{"formula": "gaseous GaMe2(NHMe)", "case": "name: dimethyl(methylamido)gallium", "xc": "CCSD(T)//ωB97X-D3(BJ)", "remark": "not checked against measurements", "adiabatic ionization energy [eV]": 8.02}
{"formula": "gaseous CHBrI2", "case": "name: bromodiiodomethane", "xc": "r²SCAN-D4//ωB97X-D3(BJ)", "remark": "not checked against measurements", "adiabatic ionization energy (the cation is rearranged) [eV]": 8.94, "vertical electron affinity [eV]": 0.97, "adiabatic electron affinity [eV]": 1.76, "anion vertical detachment energy [eV]": 2.54}
{"formula": "gaseous SiFClBrI", "case": "name: bromochlorofluoroiodosilane", "xc": "r²SCAN-D4//ωB97X-D3(BJ)", "adiabatic ionization energy [eV]": 9.78}
{"formula": "gaseous RhO3", "case": "name: rhodium trioxide", "xc": "PBE0-D3(BJ)//ωB97X-D3(BJ)", "remark": "not checked against measurements; a ground state's spin is unsure", "adiabatic ionization energy [eV]": 11.25}
{"formula": "gaseous Si(O)HBr", "case": "name: bromohydridooxosilicon", "xc": "r²SCAN-D4//ωB97X-D3(BJ)", "remark": "the ion is at best metastable", "adiabatic ionization energy [eV]": 10.38}
{"formula": "gaseous AlMe(NSi2H6)", "case": "name: (disilylamido)(methyl)aluminium", "xc": "ωB97M-V//ωB97X-D3(BJ)", "remark": "not checked against measurements", "adiabatic ionization energy (the cation is rearranged) [eV]": 6.00}
{"formula": "gaseous SiF3(NMe3)", "case": "name: trifluoro(trimethylamine)silicon", "xc": "ωB97M-V//ωB97X-D3(BJ)", "remark": "not checked against measurements", "adiabatic ionization energy [eV]": 4.79}
{"formula": "gaseous (CH3)2NCH2CH2N(CH2)CH3", "xc": "ωB97M-V//ωB97X-D3(BJ)", "remark": "not checked against measurements", "adiabatic ionization energy [eV]": 5.13}
{"formula": "gaseous WCl5(NHMe)", "case": "name: pentachloro(methylamido)tungsten", "xc": "PBE0-D3(BJ)//ωB97X-D3(BJ)", "remark": "not checked against measurements; the ion is at best metastable", "adiabatic ionization energy [eV]": 8.80}
{"formula": "gaseous CH3NHC(CH2)CHC(O)CH3", "xc": "ωB97M-V//ωB97X-D3(BJ)", "remark": "not checked against measurements", "adiabatic ionization energy (the cation is rearranged) [eV]": 6.85}
{"formula": "gaseous Ni(CO)2", "case": "name: dicarbonylnickel", "xc": "CCSD(T)//ωB97X-D3(BJ)", "remark": "a large triples correction", "adiabatic ionization energy [eV]": 7.87}
{"formula": "gaseous Si(SiMe3)Cl2", "case": "name: dichloro(trimethylsilyl)silicon", "xc": "PBE0-D3(BJ)//ωB97X-D3(BJ)", "adiabatic ionization energy [eV]": 6.79}
{"formula": "gaseous PHF2", "case": "name: difluorophosphine", "xc": "ωB97M-V//ωB97X-D3(BJ)", "remark": "not checked against measurements", "adiabatic ionization energy [eV]": 10.36}
{"formula": "gaseous PCl3", "case": "name: phosphorus trichloride", "xc": "B2GP-PLYP-D3(BJ)//ωB97X-D3(BJ)", "remark": "not checked against measurements", "adiabatic ionization energy [eV]": 9.68, "adiabatic electron affinity [eV]": 1.33, "anion vertical detachment energy [eV]": 3.73}
{"formula": "gaseous CF2I", "case": "name: difluoroiodomethyl radical", "xc": "r²SCAN-D4//ωB97X-D3(BJ)", "adiabatic ionization energy [eV]": 8.17}
{"formula": "gaseous CH3C(CH2)C(CH2)2", "xc": "ωB97M-V//ωB97X-D3(BJ)", "remark": "not checked against measurements", "adiabatic ionization energy [eV]": 7.73}
{"formula": "gaseous AuBr3", "case": "name: gold tribromide", "xc": "ωB97M-V//ωB97X-D3(BJ)", "remark": "not checked against measurements", "adiabatic ionization energy (the cation is rearranged) [eV]": 8.94, "vertical electron affinity [eV]": 4.18, "adiabatic electron affinity [eV]": 4.52, "anion vertical detachment energy [eV]": 4.78}
{"formula": "gaseous SF5Cl", "case": "name: chloropentafluorosulfur", "xc": "PBE0-D3(BJ)//ωB97X-D3(BJ)", "adiabatic ionization energy [eV]": 11.79}
{"formula": "gaseous NbO2F", "case": "name: fluorodioxoniobium", "xc": "B2GP-PLYP-D3(BJ)//ωB97X-D3(BJ)", "remark": "not checked against measurements", "adiabatic ionization energy [eV]": 10.93, "vertical electron affinity [eV]": 2.01, "adiabatic electron affinity [eV]": 2.21, "anion vertical detachment energy [eV]": 2.24}
{"formula": "gaseous SnMe2(SiMe3)", "case": "name: dimethyl(trimethylsilyl)tin", "xc": "ωB97M-V//ωB97X-D3(BJ)", "remark": "not checked against measurements", "adiabatic ionization energy [eV]": 5.95}
{"formula": "gaseous CH3CHFCH2", "xc": "ωB97M-V//ωB97X-D3(BJ)", "remark": "not checked against measurements", "adiabatic ionization energy (the cation is rearranged) [eV]": 6.72}
{"formula": "gaseous SiH3CHSiH3", "xc": "ωB97M-V//ωB97X-D3(BJ)", "remark": "not checked against measurements", "adiabatic ionization energy (the cation is rearranged) [eV]": 6.24}
{"formula": "gaseous GaF2(NH2)", "case": "name: amidodifluorogallium", "xc": "PBE0-D3(BJ)//ωB97X-D3(BJ)", "remark": "not checked against measurements", "adiabatic ionization energy [eV]": 10.20, "adiabatic electron affinity [eV]": 1.00, "anion vertical detachment energy [eV]": 2.11}
{"formula": "gaseous CoCl", "case": "name: cobalt monochloride", "xc": "B2GP-PLYP-D3(BJ)//ωB97X-D3(BJ)", "remark": "not checked against measurements; spin-contaminated; an electronic state is unsure", "adiabatic ionization energy [eV]": 8.26, "vertical electron affinity [eV]": 1.57, "adiabatic electron affinity [eV]": 1.70, "anion vertical detachment energy [eV]": 1.91}